Simulation summary

| Crystal | Symmetry | System | Method | Remark | Result | experiment |
|---|---|---|---|---|---|---|
| C40 CrSi2 | P6222 | -1.5% biaxial strain in the (0001) plane | LC-ωPBE | - | theoretical minimum direct band gap 6.188 eV | unstrained CrSi2 (P6222): smallest direct gap = 0.67 eV (optical absorption) |
| rhombohedral Al4Co2CuMo | R-3m | - | MACE-MPA-0 (machine-learned potential) | - | wavenumber of the lowest-lying optical phonon at the Brillouin zone centre (negative if imaginary) 83.38 cm-1 | - |
| monoclinic Ta5W2 | C2/m | - | HSE06 | - | N(E) within ~0.2 eV of E_F 0.702 states/eV per atom | - |
| rhombohedral AgCr6Se8 | R-3 | - | r²SCAN | - | cell length a 9.343 Å; lattice constant c 10.91 Å; crystallographic density D_x 6.351 g/cm3; mean nearest-neighbor separation 2.404 Å | - |
| rhombohedral BaGa2HfO6 | R-3 | - | r²SCAN | - | elastic modulus C13 44.79 GPa; elastic modulus C33 171.1 GPa; elastic modulus C44 25.05 GPa; ν_VRH 0.310; longitudinal wave speed c_L in a polycrystal 5.364 km s⁻¹; polycrystalline transverse sound velocity 2.814 km s⁻¹ | - |
| Cu2MoTe4 | I-42m | - | evGW0@r2SCAN | - | theoretical minimum direct band gap 1.052 eV | - |
| monoclinic Ag2Se3SnTeZn | Cm | - | PBEsol | - | ΔE_f -0.26 eV/atom | - |
| cubic Ag2AlF6Na | Fm-3m | at p = 6 GPa | PBEsol | - | electron band mass 0.45 m_0 | - |
| FeCoIn | P3m1 | - | PET-OMat-S (machine-learned potential) | - | wavenumber of the lowest-lying optical phonon at the Brillouin zone centre (negative if imaginary) 111.4 cm-1 | - |
| brookite O2Ti | - | (001)-plane biaxial strain: +0.75% | PBEsol | - | electron band mass 1.47 m_0 | unstrained O2Ti (anatase, I41/amd): electron mass = 1 m_e (approximate) |
| tetragonal Pt5SbSc | P4/mmm | at p = 3 GPa | r2SCAN+D3(BJ) | - | volume 16.8 Å³ per atom | - |
| trigonal Cs2NiO6Te | P-3m1 | at p = 16 GPa | HSE06 | - | theoretical minimum direct band gap 3.369 eV | - |
| tetragonal AgMn2S4Sn | I-42m | - | PBEsol | - | total magnetic moment per atom 0.00 μ_B/atom | - |
| monoclinic CaFO | C2/m | (001)-plane biaxial strain: +2.4% | r2SCAN+rVV10 | - | volume 13.2 Å³ per atom | - |
| cubic AlAu2Y | Fm-3m | - | HSE06 | - | ΔE_f -0.75 eV/atom | - |
| Cu4Cd2SnSiS2Se6 | Cm | +1% uniaxial strain along [001] | r2SCAN0 | - | theoretical minimum direct band gap 2.104 eV | - |
| monoclinic CSc6Si | P2/m | - | OFR2 | doubtful: the average over energy may be far from the value at the Fermi level itself, and can even change the other way | N(E) within ~0.2 eV of E_F 1.221 states/eV per atom | - |
| triclinic C7H8O2Se | P-1 | - | rVV10 | - | electron band mass 2.27 m_0 | - |
| monoclinic Co3Ge4Pt | C2/m | - | SevenNet-0 (machine-learned potential) | - | bulk modulus 151 GPa | - |
| rhombohedral BSbSe | R-3m | - | HSE06 | - | N(E) within ~0.2 eV of E_F 0.101 states/eV per atom | - |
| orthorhombic SSc3Zn | Cmcm | - | PBEsol | - | wavenumber of the lowest-lying optical phonon at the Brillouin zone centre (negative if imaginary) 54.24 cm-1 | - |
| cubic double perovskite CrNbO6Sr2 | - | FM | HSE06 | - | largest local spin magnetic moment μ_spin 2.796 Bohr magnetons | - |
| monoclinic AsAu3KNa2P | Cm | Cm-ordered | PBEsol | - | crystallographic density D_x 7.054 g/cm3; mean nearest-neighbor separation 2.705 Å; cell length a 9.997 Å; unit-cell edge length b 17.30 Å; lattice constant c 7.200 Å; lattice parameter β (conventional cell) 117.5 degrees | - |
| tetragonal GeHf2In | P4/mmm | - | PET-OMat-S (machine-learned potential) | without LO-TO splitting | highest Γ-point phonon frequency 202 cm-1 | - |